First-principles data

UTiNb2O10 (Fddd, no. 70), holes / r²SCAN + SOC (remark: The holes are so heavy that they may hop rather than move in bands, which the calculation assumes) / S (900 K, doping 1e+18 cm⁻³) 869 μV K⁻¹ / S (900 K, doping 1e+19 cm⁻³) 671 μV K⁻¹ / S (900 K, doping 1e+20 cm⁻³) 473 μV K⁻¹ / S (900 K, doping 1e+21 cm⁻³) 277 μV K⁻¹
LuGaO3 (P63cm, no. 185), electrons / r²SCAN + SOC / S (900 K, doping 1e+18 cm⁻³) -511 μV K⁻¹ / S (900 K, doping 1e+19 cm⁻³) -315 μV K⁻¹ / S (900 K, doping 1e+20 cm⁻³) -141 μV K⁻¹
RbSnIO6 (P6322), electrons / r²SCAN + SOC / S (900 K, doping 1e+18 cm⁻³) -579 μV K⁻¹ / S (900 K, doping 1e+19 cm⁻³) -382 μV K⁻¹ / S (900 K, doping 1e+20 cm⁻³) -195 μV K⁻¹ / S (900 K, doping 1e+21 cm⁻³) -62 μV K⁻¹
Cd4ZnO5 (R3m, no. 160), electrons / r²SCAN + SOC (remark: The undoped crystal's own electrons and holes change the coefficient by 10 μV/K or more up to 10¹⁸ per cm³ at 300 K, up to 10¹⁹ at 600 K and up to 10¹⁹ at 900 K, and the second set's often at heavier doping and lower temperature too. Those values hang on the gap, and on giving electrons and holes the same relaxation time. r2SCAN usually makes a gap too narrow. HSE06 gives these bands a gap of 1.08 eV) / S (900 K, doping 1e+18 cm⁻³) -108 μV K⁻¹ / S (900 K, doping 1e+19 cm⁻³) -111 μV K⁻¹ / S (900 K, doping 1e+20 cm⁻³) -74 μV K⁻¹
Cu2CdGeTe3S (Cm, no. 8), holes / r²SCAN + SOC (remark: The undoped crystal's own electrons and holes change the coefficient by 10 μV/K or more up to 10¹⁸ per cm³ at 300 K, up to 10¹⁹ at 600 K and up to 10²⁰ at 900 K, and the second set's often at heavier doping and lower temperature too. Those values, of which some even have their sign reversed, hang on the gap, and on giving electrons and holes the same relaxation time. r2SCAN usually makes a gap too narrow. HSE06 gives these bands a gap of 0.66 eV) / S (900 K, doping 1e+18 cm⁻³) -47 μV K⁻¹ / S (900 K, doping 1e+19 cm⁻³) 23 μV K⁻¹ / S (900 K, doping 1e+20 cm⁻³) 218 μV K⁻¹ / S (900 K, doping 1e+21 cm⁻³) 125 μV K⁻¹
tellurium trioxide (Pnma, no. 62), holes / r²SCAN + SOC / S (900 K, doping 1e+18 cm⁻³) 854 μV K⁻¹ / S (900 K, doping 1e+19 cm⁻³) 655 μV K⁻¹ / S (900 K, doping 1e+20 cm⁻³) 457 μV K⁻¹ / S (900 K, doping 1e+21 cm⁻³) 261 μV K⁻¹
TlSe-type InGaSe2 (I4/mcm, no. 140), holes / r²SCAN + SOC (remark: The undoped crystal's own electrons and holes change the coefficient by 10 μV/K or more up to 10²⁰ per cm³ at 300 K, up to 10²⁰ at 600 K and up to 10²⁰ at 900 K, and the second set's often at heavier doping and lower temperature too. Those values hang on the overlap, and on giving electrons and holes the same relaxation time. r2SCAN can close a real gap. HSE06 gives these bands a gap of 0.10 eV) / S (900 K, doping 1e+18 cm⁻³) 3 μV K⁻¹ / S (900 K, doping 1e+19 cm⁻³) 11 μV K⁻¹ / S (900 K, doping 1e+20 cm⁻³) 73 μV K⁻¹ / S (900 K, doping 1e+21 cm⁻³) 61 μV K⁻¹
Ge3AsP2 (C2/m, no. 12), holes / r²SCAN + SOC (remark: The undoped crystal's own electrons and holes change the coefficient by 10 μV/K or more up to 10¹⁹ per cm³ at 900 K, and the second set's often at heavier doping and lower temperature too. Those values hang on the gap, and on giving electrons and holes the same relaxation time. r2SCAN usually makes a gap too narrow. HSE06 gives these bands a gap of 1.07 eV) / S (900 K, doping 1e+18 cm⁻³) 178 μV K⁻¹ / S (900 K, doping 1e+19 cm⁻³) 377 μV K⁻¹ / S (900 K, doping 1e+20 cm⁻³) 201 μV K⁻¹ / S (900 K, doping 1e+21 cm⁻³) 54 μV K⁻¹